Computed values

r2SCAN meta-GGA gives Na4Br3F (Pm-3m) a density of 3.076 g/cm³, a mean distance to the nearest neighbour of 2.871 Å, a lattice constant a of 5.742 Å, a mean distance from F to its 6 nearest neighbours of 2.871 Å and a mean distance from Br to its 6 nearest neighbours of 2.871 Å.

r2SCAN+SOC predicts that L12 NiAu3 (Pm-3m) has a calculated band gap of 0.00 eV.

HSE12s predicts that GeNb3C3Sn (Pmm2) (+1.5% biaxial strain in the (001) plane) has a density of states within about 0.2 eV of the Fermi level of 0.389 states/eV per atom.

r2SCAN meta-GGA predicts that Cs$_{2}$HOCl (P2$_{1}$/m, monoclinic) has an energy of formation of -1.74 eV per atom.

DFT-LDA gives Pb$_{4}$GeTe$_{5}$ (Immm, orthorhombic) (remark: doubtful: it includes the strain energy of another functional's geometry) an energy of formation of -0.31 eV per atom.

GGA-PBEsol predicts that ordered In$_{0.75}$Al$_{0.25}$N (P-43m, cubic) has a lowest optical phonon at the zone centre (negative if imaginary) of 118.7 cm⁻¹, a mean lattice thermal conductivity at 300 K of 70.30 W/(m K) and a mean lattice thermal conductivity at 300 K with a single isotope of each element of 71.27 W/(m K).

HSE06 hybrid DFT predicts that Mg$_{2}$SnGeN$_{4}$ (Pmn2$_{1}$, orthorhombic) (under uniaxial strain of -1% in the [100] direction) has a calculated smallest direct gap of 2.803 eV, an energy relative to the unstrained cell of 1.033 meV/atom and a uniaxial stress, positive in tension of -2.618 GPa.

r2SCAN+rVV10 predicts that ZrMoSe$_{3}$Te (P3m1, trigonal) (under 2 GPa pressure) has a density of states within about 0.2 eV of the Fermi level of 0.372 states/eV per atom.

MACE-MPA-0 (machine-learned potential) predicts that ScInS$_{2}$ (R3m, rhombohedral) (remark: without LO-TO splitting) has a top optical phonon of 315 cm⁻¹.

r2SCAN meta-GGA gives Ba$_{2}$Cu$_{2}$SSe$_{2}$ (C2/m, monoclinic) a mean distance from Se to its 3 nearest neighbours of 2.545 Å.

DFT-LDA predicts that ScZnGaSi (Pmmm, orthorhombic) has a density of states within about 0.2 eV of the Fermi level of 0.377 states/eV per atom and a mean Fermi velocity of 6.790 10⁵ m/s.

r2SCAN+SOC gives HgIn2PbBr4 (C2/m) a volume of 33.1 Å³ per atom.

PET-MAD-S 1.6 (machine-learned potential) predicts that CsInI2 (R-3m) has an elastic constant C44 of 10.05 GPa, a Poisson's ratio (Hill average) of 0.290, a longitudinal speed of sound in a polycrystal of 2.041 km/s, a transverse speed of sound in a polycrystal of 1.109 km/s and an elastic Debye temperature of 100.4 K.

HSE06 hybrid DFT gives Ca$_{2}$AlBiO$_{6}$ (I4/m, tetragonal) a calculated band gap of 3.05 eV.

PET-MAD-S 1.6 (machine-learned potential) predicts that RbYSTe (R3m) (remark: without LO-TO splitting) has a top optical phonon of 244 cm⁻¹.

PBEsol+DMFT gives cobalt phosphoselenide (P2$_{1}$3, cubic) a largest lasting moment of a d shell in the paramagnet of 0.000 μB and a largest instantaneous moment of a d shell of 1.322 μB.